First-principles data

rev-vdW-DF2 gives atomic Cl adsorbed on Co/Si-terminated CoSi(100) precovered with 8.5 Cl per nm² (simulation cell of 1.17 nm² in the surface plane) (remark: the surface itself rearranges; the layer rearranges into a higher form than its reference, and a lower one may exist) a q_ads (Bader) of -0.60 e, a ΔΦ_ads of 0.15 eV and a highest harmonic wavenumber of the adsorbate of 262 cm-1. rev-vdW-DF2 predicts that atomic H adsorbed on Rh(111) precovered with 5.1 H per nm² (1.57 nm² cell) has a q_ads (Bader) of -0.16 e, a ΔΦ_ads of 0.00 eV and a highest harmonic wavenumber of the adsorbate of 1105 cm-1. r²SCAN+rVV10 gives HfBr4 on an amorphous Al2O3 film surface with [OH] = 7.2 nm⁻² (molecularly adsorbed at 0.90 per nm²) (remark: one small patch, and a learned potential made the glass; the surface is metastable, as it has a lower form; a bond of the surface opens) an adsorbate net charge from Bader analysis of -0.12 e and a VL shift upon adsorption of 1.56 eV. rev-vdW-DF2 gives RuO2 adsorbed on Ru(0001) precovered with 9.8 O per nm² (1.02 nm² cell) a q_ads (Bader) of -0.19 e, a ΔΦ_ads of 0.07 eV and a highest harmonic wavenumber of the adsorbate of 953 cm-1.